First-principles data

* Mo1 N2 Na4 O2 in #2, F-for-O substitution (F_O) (4-fold site), 1 in 8: r2SCAN+D3(BJ)-ATM total magnetic moment per cell 1 μ_B
* Li1 O3 Ta1 in #63, N-for-O substitution (N_O) (next to 2 Li and 1 Ta), 1 in 18: LDA total magnetic moment per cell 1 μ_B, largest local spin magnetic moment μ_spin 0.740 μ_B
* zinc-blende InAs in F-43m, Mn substituting for In, 6.25% Mn: PBE0-1/3 (remark: doubtful: the k-mesh, or the interpolation on it, may be too coarse) total magnetic moment per cell 2 μ_B, largest local spin magnetic moment μ_spin 4.299 μ_B
* cristobalite-type GeO2 in #92, neutral Ge vacancy defect (Vac_Ge), 24-atom cell: r2SCAN total magnetic moment per cell 4 μ_B, largest local spin magnetic moment μ_spin 0.854 μ_B
* Ca2 I1 N1 in #194, neutral N vacancy defect (Vac_N), 32-atom cell: LDA (remark: doubtful) total magnetic moment per cell 0.000 μ_B, largest local spin magnetic moment μ_spin 0.000 μ_B
* GaAl3P4 in Pmm2, neutral Ga vacancy, under -0.75% of biaxial strain in the (100) plane ({110} on the underlying cubic axes), 32-atom cell: PBEsol+D3(BJ) (remark: doubtful: the moment doesn't fit the electron count, so bands are partly filled on this k-mesh) total magnetic moment per cell 1.885 μ_B, largest local spin magnetic moment μ_spin 0.139 μ_B
* Mn1 O4 Pd1 in #12, neutral O vacancy defect (Vac_O) (next to 2 Mn and 1 Pd), 36-atom cell: r2SCAN+rVV10 (remark: not the ground state) total magnetic moment per cell 18 μ_B, largest local spin magnetic moment μ_spin 2.791 μ_B
* Ca1 Mo1 O5 Si1 in #15, Al-for-Si substitution (Al_Si), 1 in 4: PBEsol total magnetic moment per cell 7 μ_B, largest local spin magnetic moment μ_spin 1.010 μ_B
* Na2LiScCl6 in R3, Cd substituting for Na (site 2 of 2), 1 in 6: r2SCAN+rVV10 total magnetic moment per cell 1 μ_B, largest local spin magnetic moment μ_spin 0.406 μ_B
* ZrCuGa in Pnma, Mn substituting for Cu, 1 in 8: r2SCAN (remark: doubtful) total magnetic moment per cell 1.487 μ_B
* Bi2 O6 Sr1 in #162, Hf-for-Bi substitution (Hf_Bi), 1 in 6: r2SCAN total magnetic moment per cell 1 μ_B, largest local spin magnetic moment μ_spin 0.127 μ_B
* Co4 Mn1 Y1 in #216, Re-for-Mn substitution (Re_Mn), 1 in 4: r2SCAN (remark: doubtful) total magnetic moment per cell 38.72 μ_B
* Cl6 Ge1 Tl1 V1 in #149, Cd-for-Tl substitution (Cd_Tl), 16.7% Cd: PBEsol total magnetic moment per cell 13 μ_B, largest local spin magnetic moment μ_spin 1.924 μ_B
* Br5 Cs2 Li3 in #12, S-for-Br substitution (S_Br) (4-fold site), 1 in 15: r2SCAN+D3(BJ) total magnetic moment per cell 1 μ_B, largest local spin magnetic moment μ_spin 0.412 μ_B
* Al3 Co3 Cu1 in #160, Hg-for-Al substitution (Hg_Al) (next to 6 Al and 6 Co), 8.33% Hg: optPBE-vdW (remark: doubtful: the result may have an error that comes from the set-up or the analysis) total magnetic moment per cell 13.82 μ_B
* Ba4 Nb2 O9 in #176, Cs-for-Ba substitution (Cs_Ba) (site 3 of 3), 1 in 8: r2SCAN+rVV10 total magnetic moment per cell 1 μ_B, largest local spin magnetic moment μ_spin 0.280 μ_B
* zincblende GaP in #216, Ru-for-Ga substitution (Ru_Ga), 1 in 27: MS1 (remark: doubtful: the moment doesn't fit the electron count, so bands are partly filled on this k-mesh) total magnetic moment per cell 0.750 μ_B, largest local spin magnetic moment μ_spin 0.397 μ_B
* Ag2 Cl4 Zn1 in #82, Ga-for-Zn substitution (Ga_Zn), 1 in 5: PBEsol total magnetic moment per cell 0.926 μ_B, largest local spin magnetic moment μ_spin 0.254 μ_B
* Al3 As1 B1 P3 in #25, Sn-for-P substitution (Sn_P) (next to 2 Al and 2 B), 1 in 12: BLYP (remark: doubtful: the moment doesn't fit the electron count, so bands are partly filled on this k-mesh) total magnetic moment per cell 0.754 μ_B, largest local spin magnetic moment μ_spin 0.176 μ_B
* K2 Li2 Te4 Zr1 in #5, Sb-for-Zr substitution (Sb_Zr), 1 in 4: PBEsol total magnetic moment per cell 0.998 μ_B, largest local spin magnetic moment μ_spin 0.106 μ_B
* Cd2 Mg3 S8 Zn3 in #6, Ga-for-Mg substitution (Ga_Mg) (site 3 of 3), 1 in 6: r2SCAN+D4 (remark: doubtful: the moment doesn't fit the electron count, so bands are partly filled on this k-mesh) total magnetic moment per cell 0.704 μ_B, largest local spin magnetic moment μ_spin 0.181 μ_B
* FePt9Cu2 in P4/mmm, neutral Pt vacancy (site 1 of 4), 48-atom cell: r2SCAN (remark: not the ground state; doubtful) total magnetic moment per cell 17.58 μ_B
* Hf1 O8 Zr3 in #121, neutral Hf vacancy defect (Vac_Hf), 48-atom cell: HLE16 total magnetic moment per cell 4.002 μ_B, largest local spin magnetic moment μ_spin 0.803 μ_B
* BaWN3 in P1, C substituting for N (site 6 of 6), 8.33% C: r2SCAN+D3(BJ) total magnetic moment per cell 1 μ_B, largest local spin magnetic moment μ_spin 0.136 μ_B